First-principles data

Within PET-MAD-S 1.6+D3(BJ) (machine-learned potential), Ag2In2SeTe3 [C2] (+1.2% biaxial strain in the (001) plane) is found to have an energy relative to the unstrained cell of 1.304 meV/atom and a mean in-plane stress, positive in tension of 0.541 GPa.